ordered MoS<sub>1.5</sub>Se<sub>0.5</sub> (C2/m), sheet, layer count 2 / rev-vdW-DF2 / electron affinity (EA) 4.65 eV
ordered AlP<sub>0.5</sub>As<sub>0.5</sub> (R3m), (11-20) surface plane, t<sub>film</sub> = 9.9 Å / r²SCAN / electron affinity (EA) 4.56 eV
Zn<sub>15</sub>InS<sub>16</sub> (P3m1) / PBE (remark: doubtful: the moment doesn't fit the electron count, so bands are partly filled on this k-mesh) / highest spin moment of any atom 0.173 μ_B
PZT 50/50 (Amm2), neutral O vacancy (next to 2 Zr), 30-atom simulation cell, with respect to the elemental phases / PBE (remark: doubtful: it includes the strain energy of another functional's geometry) / formation enthalpy 4.87 eV
YSc<sub>4</sub>N<sub>5</sub> (C2/m), (100) surface plane, t<sub>film</sub> = 14.1 Å / PBE / surface formation energy 2.79 J m⁻²
MgZnSSe (I2<sub>1</sub>2<sub>1</sub>2<sub>1</sub>) / PBEsol / mixing energy relative to Zn<sub>2</sub>SSe and Mg<sub>2</sub>SSe in the P-4m2 structure 10.49 meV atom⁻¹
Ga<sub>3</sub>As<sub>2</sub>Sb (P3m1), (11-20) surface plane, t<sub>film</sub> = 4.1 Å / PBEsol / surface formation energy 0.49 J m⁻²
ordered ZnS<sub>0.5</sub>Se<sub>0.5</sub> (R3m), (11-20) surface plane, t<sub>film</sub> = 5.8 Å / RPBE / surface formation energy 0.37 J m⁻²
IrPt (R-3m), (10-10) surface plane, t<sub>film</sub> = 4.0 Å / LDA / mean density of states in a window of roughly ±0.2 eV centred on E<sub>F</sub> 1.803 states/eV per atom
beta-Zn2V2O7 (C2/m), (110) surface, 5.0 Å film / PW91 (remark: doubtful: it includes the strain energy of another functional's geometry) / surface formation energy 0.42 J m⁻²
Ga<sub>3</sub>Al<sub>3</sub>N<sub>5</sub>P (P3m1), substitutional Pb impurity at the Al site (site 2 of 3), sublattice concentration 1/9 / r²SCAN+rVV10 (remark: doubtful: it includes the strain energy of another functional's geometry) / substitution energy E<sub>sub</sub> 5.11 eV
ordered W<sub>0.5</sub>Mo<sub>0.5</sub>N (P3m1), (11-20) surface plane, t<sub>film</sub> = 5.6 Å / r²SCAN (remark: doubtful: it includes the strain energy of another functional's geometry) / surface formation energy 2.50 J m⁻²